First-principles data

amorphous InGaZnO_x (In/Ga/Zn molar ratio 2/2/1), O atom (neighbours In at 2.08 Å (which has 5 O), In at 2.13 Å (5 O), In at 2.13 Å (6 O)), pristine, quenched model 1, 1 eV broadening, energies calibrated against the measured ZnO peak by r²SCAN with a full core hole (remark: such values missed their lab check; a learned potential made the glass) → E_onset (O K-edge, σ = 0.25 Mb) 531.06 eV, O K-edge XAS centroid (528–548 eV) 538.26 eV, 1st peak energy in O K-XANES (of 2 peaks) 532.4 eV, energy position of oxygen K-edge XANES peak 2 of 2 536.9 eV
low-density a-InGaZnO4 model with ρ = 5.53 g·cm⁻³, O atom (neighbours Ga at 1.91 Å (which has 5 O), Zn at 1.92 Å (4 O), In at 2.13 Å (5 O)), pristine, quenched model 2, 1 eV broadening, energies calibrated against the measured ZnO peak by r²SCAN with half a core hole (remark: such values missed their lab check; a learned potential made the glass) → E_onset (O K-edge, σ = 0.25 Mb) 531.24 eV, O K-edge XAS centroid (528–548 eV) 539.06 eV, 1st peak energy in O K-XANES (of 3 peaks) 534.3 eV, energy position of oxygen K-edge XANES peak 2 of 3 540.8 eV, O K-edge XANES peak position (peak 3 of 3) 544.5 eV
amorphous In-Ga-Zn oxide (In:Ga:Zn = 3:1:2), O atom (neighbours Ga at 1.86 Å (which has 5 O), Zn at 1.96 Å (4 O), In at 2.08 Å (6 O); 2.16 Å from the defect) at an O vacancy (charge +2; the missing O was bonded to 2 In and 1 Ga; nearest metals In at 2.2 Å, In at 2.5 Å, Ga at 3.0 Å, Ga at 3.1 Å and In at 3.3 Å), 1 eV broadening, energy scale calibrated to ZnO's measured peak by LAK with a full core hole on r²SCAN geometries (remark: such values missed their lab check; a learned potential made the glass; includes a lasting rearrangement of the glass) → E_onset (O K-edge, σ = 0.25 Mb) 531.66 eV, O K-edge XAS centroid (528–548 eV) 538.27 eV, 1st peak energy in O K-XANES (of 2 peaks) 534.5 eV, energy position of oxygen K-edge XANES peak 2 of 2 539.2 eV
amorphous InGaZnO_x (In/Ga/Zn molar ratio 3/1/1), O atom (neighbours Ga at 1.88 Å (which has 4 O), Zn at 2.17 Å (4 O), In at 2.20 Å (6 O), In at 2.23 Å (5 O); 2.69 Å from the defect) at an O vacancy (charge +2; the missing O was bonded to 3 In and 1 Ga; nearest metals Ga at 2.1 Å, In at 2.5 Å, In at 2.5 Å, In at 2.7 Å and In at 3.3 Å), smeared by 1 eV, energy axis anchored to the peak position measured for ZnO by r²SCAN with a full core hole (remark: such values missed their lab check; a learned potential made the glass) → E_onset (O K-edge, σ = 0.25 Mb) 531.64 eV, O K-edge XAS centroid (528–548 eV) 538.37 eV, 1st peak energy in O K-XANES (of 3 peaks) 534.5 eV, energy position of oxygen K-edge XANES peak 2 of 3 538.9 eV, O K-edge XANES peak position (peak 3 of 3) 544.0 eV
In-Ga-O in the amorphous phase (In:Ga at. ratio 3:1), O atom (neighbours Ga at 1.87 Å (which has 5 O), Ga at 1.88 Å (5 O), In at 2.35 Å (6 O)), pristine, quenched model 1, 1 eV broadening, energies calibrated against the measured ZnO peak by r²SCAN with half a core hole (remark: such values missed their lab check; a learned potential made the glass) → E_onset (O K-edge, σ = 0.25 Mb) 532.08 eV, O K-edge XAS centroid (528–548 eV) 539.16 eV, 1st peak energy in O K-XANES (of 4 peaks) 534.8 eV, energy position of oxygen K-edge XANES peak 2 of 4 537.8 eV, O K-edge XANES peak position (peak 3 of 4) 541.0 eV, location of the 4th of 4 maxima in the O K-edge absorption cross-section 544.9 eV
amorphous InGaZnO_x (In/Ga/Zn molar ratio 4/2/3), O atom (neighbours Zn at 2.02 Å (which has 5 O), In at 2.09 Å (4 O), In at 2.32 Å (5 O), In at 2.33 Å (5 O); 2.53 Å from the defect) at an O vacancy (charge +2; the missing O was bonded to 1 In, 1 Ga and 1 Zn; nearest metals Zn at 2.1 Å, Ga at 2.4 Å, In at 2.5 Å, In at 3.0 Å and Zn at 3.0 Å), smeared by 1 eV, energy axis anchored to the peak position measured for ZnO by r²SCAN with half a core hole (remark: such values missed their lab check; a learned potential made the glass) → E_onset (O K-edge, σ = 0.25 Mb) 530.79 eV, O K-edge XAS centroid (528–548 eV) 538.19 eV, 1st peak energy in O K-XANES (of 4 peaks) 534.9 eV, energy position of oxygen K-edge XANES peak 2 of 4 537.0 eV, O K-edge XANES peak position (peak 3 of 4) 542.1 eV, location of the 4th of 4 maxima in the O K-edge absorption cross-section 546.0 eV
amorphous InGaZnO_x (In/Ga/Zn molar ratio 5/1/3), O atom (neighbours In at 2.07 Å (which has 6 O), Zn at 2.15 Å (5 O), In at 2.23 Å (6 O), In at 2.34 Å (6 O)), pristine, quenched model 2, 1 eV broadening, energies calibrated against the measured ZnO peak by LAK with a full core hole on r²SCAN geometries (remark: such values missed their lab check; a learned potential made the glass) → E_onset (O K-edge, σ = 0.25 Mb) 531.15 eV, O K-edge XAS centroid (528–548 eV) 537.93 eV, 1st peak energy in O K-XANES (of 2 peaks) 532.6 eV, energy position of oxygen K-edge XANES peak 2 of 2 538.7 eV
amorphous InGaZnO_x (In/Ga/Zn molar ratio 4/1/1), O atom (neighbours Ga at 1.83 Å (which has 5 O), In at 2.09 Å (6 O), In at 2.18 Å (5 O)), pristine, quenched model 3, 1 eV broadening, energies calibrated against the measured ZnO peak by r²SCAN with a full core hole (remark: such values missed their lab check; a learned potential made the glass) → E_onset (O K-edge, σ = 0.25 Mb) 531.97 eV, O K-edge XAS centroid (528–548 eV) 538.47 eV, 1st peak energy in O K-XANES (of 3 peaks) 533.8 eV, energy position of oxygen K-edge XANES peak 2 of 3 538.2 eV, O K-edge XANES peak position (peak 3 of 3) 545.7 eV
In-Ga-O in the amorphous phase (In:Ga at. ratio 1:1), O atom (neighbours Ga at 1.95 Å (which has 5 O), In at 2.11 Å (6 O), In at 2.16 Å (6 O)), pristine, quenched model 4, 1 eV broadening, energies calibrated against the measured ZnO peak by LAK with a full core hole on r²SCAN geometries (remark: such values missed their lab check; a learned potential made the glass) → E_onset (O K-edge, σ = 0.25 Mb) 531.61 eV, O K-edge XAS centroid (528–548 eV) 538.29 eV, 1st peak energy in O K-XANES (of 3 peaks) 533.9 eV, energy position of oxygen K-edge XANES peak 2 of 3 538.4 eV, O K-edge XANES peak position (peak 3 of 3) 543.5 eV
amorphous In-Ga-Zn oxide (In:Ga:Zn = 5:1:6), O atom (neighbours Zn at 1.96 Å (which has 4 O), Zn at 2.06 Å (5 O), Zn at 2.10 Å (5 O), In at 2.15 Å (6 O)), defect-free, quenched sample 1, 1 eV broadening, energy scale calibrated to ZnO's measured peak by LAK with a full core hole on r²SCAN geometries (remark: such values missed their lab check; a learned potential made the glass) → E_onset (O K-edge, σ = 0.25 Mb) 531.53 eV, O K-edge XAS centroid (528–548 eV) 538.49 eV, 1st peak energy in O K-XANES (of 2 peaks) 533.4 eV, energy position of oxygen K-edge XANES peak 2 of 2 537.0 eV
amorphous In2O3, O atom (neighbours In at 2.06 Å (which has 6 O), In at 2.06 Å (6 O), In at 2.10 Å (6 O)), defect-free, quenched sample 3, 1 eV broadening, energy scale calibrated to ZnO's measured peak by r²SCAN with a full core hole (remark: such values missed their lab check; a learned potential made the glass) → E_onset (O K-edge, σ = 0.25 Mb) 531.29 eV, O K-edge XAS centroid (528–548 eV) 538.49 eV, 1st peak energy in O K-XANES (of 2 peaks) 533.1 eV, energy position of oxygen K-edge XANES peak 2 of 2 540.2 eV
amorphous InGaZnO_x (In/Ga/Zn molar ratio 1/3/2), O atom (neighbours Ga at 1.93 Å (which has 4 O), Ga at 1.96 Å (3 O), Ga at 2.01 Å (4 O), In at 2.41 Å (5 O); 2.36 Å from the defect) at an O vacancy (charge 0; the missing O was bonded to 3 Ga; nearest metals Ga at 1.4 Å, Ga at 1.7 Å, Ga at 2.1 Å, Ga at 3.5 Å and Ga at 3.5 Å), smeared by 1 eV, energy axis anchored to the peak position measured for ZnO by r²SCAN with half a core hole (remark: such values missed their lab check; a learned potential made the glass) → E_onset (O K-edge, σ = 0.25 Mb) 532.56 eV, O K-edge XAS centroid (528–548 eV) 538.70 eV, 1st peak energy in O K-XANES (of 4 peaks) 534.0 eV, energy position of oxygen K-edge XANES peak 2 of 4 536.2 eV, O K-edge XANES peak position (peak 3 of 4) 538.6 eV, location of the 4th of 4 maxima in the O K-edge absorption cross-section 547.3 eV
amorphous In-Zn oxide (In:Zn = 1:3), O atom (neighbours Zn at 1.88 Å (which has 4 O), Zn at 2.02 Å (5 O), Zn at 2.06 Å (4 O), In at 2.32 Å (4 O); 3.4 Å from the defect) at an O vacancy (charge 0; the missing O was bonded to 1 In and 3 Zn; nearest metals Zn at 1.7 Å, In at 1.9 Å, Zn at 1.9 Å, Zn at 2.2 Å and Zn at 3.0 Å), 1 eV broadening, energy scale calibrated to ZnO's measured peak by r²SCAN with a full core hole (remark: such values missed their lab check; a learned potential made the glass; it may ionize in a larger cell) → E_onset (O K-edge, σ = 0.25 Mb) 531.32 eV, O K-edge XAS centroid (528–548 eV) 538.51 eV, 1st peak energy in O K-XANES (of 4 peaks) 533.3 eV, energy position of oxygen K-edge XANES peak 2 of 4 536.2 eV, O K-edge XANES peak position (peak 3 of 4) 538.5 eV, location of the 4th of 4 maxima in the O K-edge absorption cross-section 540.7 eV
amorphous In-Zn oxide (In:Zn = 1:1), O atom (neighbours Zn at 2.04 Å (which has 4 O), Zn at 2.07 Å (4 O), In at 2.15 Å (5 O), In at 2.21 Å (6 O); 2.74 Å from the defect) at an O vacancy (charge 0; the missing O was bonded to 2 In and 2 Zn; nearest metals Zn at 1.6 Å, In at 2.0 Å, Zn at 2.1 Å, In at 2.3 Å and Zn at 3.4 Å), 1 eV broadening, energy scale calibrated to ZnO's measured peak by r²SCAN with half a core hole (remark: such values missed their lab check; a learned potential made the glass; it may ionize in a larger cell) → E_onset (O K-edge, σ = 0.25 Mb) 530.96 eV, O K-edge XAS centroid (528–548 eV) 538.31 eV, 1st peak energy in O K-XANES (of 2 peaks) 533.0 eV, energy position of oxygen K-edge XANES peak 2 of 2 537.4 eV
amorphous InGaZnO_x (In/Ga/Zn molar ratio 2/1/2), O atom (neighbours Zn at 1.88 Å (which has 3 O), Zn at 1.94 Å (4 O), In at 2.03 Å (6 O); 3.02 Å from the defect) at an O vacancy (charge 0; the missing O was bonded to 1 In and 3 Zn; nearest metals Zn at 1.5 Å, Zn at 1.6 Å, In at 2.0 Å, Zn at 3.1 Å and Ga at 3.6 Å), smeared by 1 eV, energy axis anchored to the peak position measured for ZnO by r²SCAN with a full core hole (remark: such values missed their lab check; a learned potential made the glass) → E_onset (O K-edge, σ = 0.25 Mb) 531.55 eV, O K-edge XAS centroid (528–548 eV) 538.55 eV, 1st peak energy in O K-XANES (of 3 peaks) 533.8 eV, energy position of oxygen K-edge XANES peak 2 of 3 537.4 eV, O K-edge XANES peak position (peak 3 of 3) 546.3 eV
amorphous In-Ga-Zn oxide (In:Ga:Zn = 10:1:1), O atom (neighbours In at 2.05 Å (which has 4 O), In at 2.05 Å (5 O), In at 2.07 Å (5 O)), defect-free, quenched sample 3, 1 eV broadening, energy scale calibrated to ZnO's measured peak by r²SCAN with a full core hole (remark: such values missed their lab check; a learned potential made the glass) → E_onset (O K-edge, σ = 0.25 Mb) 531.31 eV, O K-edge XAS centroid (528–548 eV) 538.17 eV, 1st peak energy in O K-XANES (of 3 peaks) 532.5 eV, energy position of oxygen K-edge XANES peak 2 of 3 535.6 eV, O K-edge XANES peak position (peak 3 of 3) 538.9 eV
amorphous InGaZnO_x (In/Ga/Zn molar ratio 2/1/1), O atom (neighbours Ga at 1.85 Å (which has 5 O), In at 2.08 Å (6 O), In at 2.13 Å (6 O)), pristine, quenched model 2, 1 eV broadening, energies calibrated against the measured ZnO peak by r²SCAN with half a core hole (remark: such values missed their lab check; a learned potential made the glass) → E_onset (O K-edge, σ = 0.25 Mb) 532.04 eV, O K-edge XAS centroid (528–548 eV) 539.27 eV, 1st peak energy in O K-XANES (of 4 peaks) 533.6 eV, energy position of oxygen K-edge XANES peak 2 of 4 536.5 eV, O K-edge XANES peak position (peak 3 of 4) 538.7 eV, location of the 4th of 4 maxima in the O K-edge absorption cross-section 540.8 eV
amorphous In-Ga-Zn oxide (In:Ga:Zn = 1:2:1), O atom (of a hydroxyl; neighbours In at 2.21 Å (which has 6 O), In at 2.25 Å (5 O); H at 0.977 Å; 0.98 Å from the defect) at interstitial H (charge +1; as a hydroxyl; nearest metals Ga at 2.4 Å, In at 2.6 Å, In at 2.7 Å, In at 2.9 Å and In at 3.0 Å), 1 eV broadening, energy scale calibrated to ZnO's measured peak by r²SCAN with a full core hole (remark: such values missed their lab check; a learned potential made the glass) → E_onset (O K-edge, σ = 0.25 Mb) 533.09 eV, O K-edge XAS centroid (528–548 eV) 539.13 eV, 1st peak energy in O K-XANES (of 3 peaks) 534.7 eV, energy position of oxygen K-edge XANES peak 2 of 3 536.1 eV, O K-edge XANES peak position (peak 3 of 3) 538.6 eV
amorphous InGaZnO_x (In/Ga/Zn molar ratio 1/1/4), O atom (neighbours Ga at 1.84 Å (which has 4 O), Zn at 1.99 Å (4 O), Zn at 2.02 Å (4 O)), pristine, quenched model 1, 1 eV broadening, energies calibrated against the measured ZnO peak by LAK with a full core hole on r²SCAN geometries (remark: such values missed their lab check; a learned potential made the glass) → E_onset (O K-edge, σ = 0.25 Mb) 531.76 eV, O K-edge XAS centroid (528–548 eV) 538.73 eV, 1st peak energy in O K-XANES (of 4 peaks) 533.9 eV, energy position of oxygen K-edge XANES peak 2 of 4 537.0 eV, O K-edge XANES peak position (peak 3 of 4) 539.1 eV, location of the 4th of 4 maxima in the O K-edge absorption cross-section 542.5 eV
amorphous InGaZnO_x (In/Ga/Zn molar ratio 1/3/6), O atom (neighbours Ga at 1.89 Å (which has 4 O), Ga at 1.90 Å (4 O), Ga at 1.91 Å (4 O)), pristine, quenched model 4, 1 eV broadening, energies calibrated against the measured ZnO peak by r²SCAN with a full core hole (remark: such values missed their lab check; a learned potential made the glass) → E_onset (O K-edge, σ = 0.25 Mb) 533.02 eV, O K-edge XAS centroid (528–548 eV) 538.61 eV, photon energy hν of the single maximum in the O K-edge photoabsorption cross-section 535.3 eV